First-principles data

Ga-site Ni in GaN (charge -1, 2 unpaired electrons, no free-carrier scattering, averaged over directions) was studied in HSE06 (partly with r²SCAN force constants) + T-matrix and Boltzmann transport (remark: the same calculation in r2SCAN missed its lab check on dopants that give free carriers; the defect's scattering is probably a little low; leaves out scattering by the defect's spin or reorientation; from a small supercell, whose images affect the defect strongly), where its critical defect concentration for a 10% drop in κL at 300 K equals 8.8e+18 cm⁻³ and its critical defect concentration for a 50% drop in κL at 300 K equals 1.3e+20 cm⁻³.
the entrance-channel complex for gas-phase formation of W(GeH2Cl)Cl4 from WCl5 and GeH2 by insertion (doublet) was studied in PW6B95-D3(BJ)//ωB97X-D3(BJ) (remark: not checked against measurements; strong spin-orbit coupling is left out), where its ΔH(298 K) relative to separated reactants equals -122.2 kJ/mol.
Within RPBE on rescaled rev-vdW-DF2 geometries, O diffusion from a deeper to a shallower site at Co/Si-terminated CoSi(100) (the most weakly bound atom of an adsorbed layer of 10.3 O atoms/nm² (8 per cell), with the others left on the surface, from its most stable site 2.15 to 4.3 Å deep to that up to 2.15 Å deep) (remark: not checked against measurements; not the effective barrier, as the route passes a lower minimum that would trap the atom) is found to have an energy of the saddle point relative to the starting site, without zero-point energy of 0.83 eV.
the reaction Ni(tmeda)* → Ni(CH3N(CH2)CH2CH2N(CH3)CH3)* + H* on Al-terminated Ni2Al3(10-11) (tmeda: tetramethylethylenediamine) was studied in optB88-vdW//rev-vdW-DF2 (remark: this method puts whole depositions too far uphill), where its reaction energy with each species adsorbed separately equals -0.40 eV.
An O atom (bonded to 1 In, 1 Ga and 1 Zn; 2.80 Å from the defect) at an O vacancy with one H 2.4 Å away (charge -1; as H on metal; the missing O was bonded to 2 Ga and 1 Zn; the metals nearest to the vacant site are Zn at 1.4 Å, Ga at 1.4 Å, Ga at 2.0 Å, Zn at 3.4 Å and Zn at 3.7 Å) in melt-quenched amorphous InGaZnO4 (quench rate 3 K/ps) was studied in r2SCAN (remark: not checked against measurements; a learned potential made the glass; it may ionize in a larger cell; metals trap two of the electrons, and in HSE06 such forms are almost never as stable as charge +1; without the cell's charged background, about 0.2 eV higher per unit of positive charge; with the core hole its sign may differ), where its initial-state chemical shift of the O 1s binding energy from its mean in the defect-free film equals -0.29 eV and its defect-induced initial-state shift in the O 1s binding energy of the same atom equals -0.23 eV.
Within PBEsol, NiSi (MnP-type), (101) twin boundary, Ru on Ni site (one solute atom per 1.01 nm²) (remark: not checked against measurements) is found to have a min E_seg vs. substitutional solute in bulk NiSi (E_seg < 0: segregation favored) of 0.11 eV.
An O atom (bonded to 3 Ga and 1 Zn; to 3 Ga without the defect; 3.45 Å from the defect) at interstitial H (charge +1; as a hydroxyl; nearest metals Ga at 2.5 Å, Ga at 2.6 Å, Ga at 2.6 Å, Ga at 2.7 Å and Ga at 3.3 Å) in amorphous Ga-Zn oxide (Ga:Zn = 5:1) was studied in r2SCAN (remark: not checked against measurements; a learned potential made the glass; includes a lasting rearrangement of the glass; without the cell's charged background, about 0.2 eV higher per unit of positive charge; with the core hole its sign may differ), where its initial-state chemical shift of the O 1s binding energy from its mean in the defect-free film equals -0.05 eV and its defect-induced initial-state shift in the O 1s binding energy of the same atom equals -0.01 eV.
A Ga atom (bonded to 4 O at 1.83 to 1.88 Å) in amorphous In-Ga oxide (In:Ga = 1:5) (defect-free, quenched sample 7) was studied in r²SCAN with semicore states (remark: such values missed their lab check; a learned potential made the glass; the sign means little, as η is near 1), where its nuclear quadrupole coupling constant C_Q of ⁷¹Ga equals -8.6 MHz.
RuH(PF3)3* on Al/Ru-terminated RuAl(110) was studied in rev-vdW-DF2 (remark: some starts fell apart, so it may be short-lived), where its Bader charge on the adsorbate (net) equals -1.02 e, its Δφ on adsorption at 1.77 nm² per adsorbate equals 0.39 eV and its ω_max of the adsorbate (harmonic) equals 1247 1/cm.
Within PBEsol + Kubo-Greenwood, a random distribution of aluminum vacancies in orthorhombic Ni5Al3 (Cmmm, no. 65) (6.2 per 100 lattice sites, or 17% of the Al sites, begun with parallel moments, atoms at rest, averaged over directions) (remark: the extrapolation to zero broadening is over 20% unsure) is found to have a single-spin-channel residual resistivity ρ0 (spin parallel to the initial magnetisation) of 150 μΩ cm and a spin-resolved residual resistivity for spin opposite to the starting magnetization of 150 μΩ cm.
Within PBEsol on HSE06 geometries, interstitial H (charge -1; 0.9 Å into the amorphous Si3N4 from the interface at the metal face (0001) of Al0.25Ga0.75N; nearest its centre are H at 0.0 Å, Ga at 1.5 Å and H at 2.0 Å) in a stack of Al0.25Ga0.75N capped with Si3N4 on its polar surfaces (remark: atoms' shifts narrowly missed their lab check; one small model of the interface; a bond of the stack has broken) is found to have a defect-induced initial-state ΔEB(Ga 2p) for one atom at a distance of 1.5 Å from the defect center of -0.66 eV, a defect-induced initial-state ΔEB(Si 2p) for one atom at a distance of 2.7 Å from the defect center of -1.91 eV, a defect-induced initial-state ΔEB(N 1s) for one atom at a distance of 2.7 Å from the defect center of -0.63 eV, a defect-induced initial-state ΔEB(N 1s) for one atom at a distance of 2.8 Å from the defect center of -0.35 eV, a defect-induced N 1s XPS binding energy shift in the initial-state approximation, averaged over 2 atoms located 2.9 Å from the center of the defect of -0.40 eV and a defect-induced initial-state ΔEB(Si 2p) for one atom at a distance of 3.0 Å from the defect center of -0.25 eV.
A complex of Si-site P and an O interstitial in alpha-quartz SiO2 (P3_221, no. 154) (net spin 0 μB at charge +1 and 1 μB at charge 0, in a metastable form at charge 0) was studied in r2SCAN, where its offset ΔQ of the potential energy curve minima for charge states +1 and 0 equals 5.66 amu^½ Å and its largest single-atom relaxation between charge states +1 and 0 equals 0.72 Å.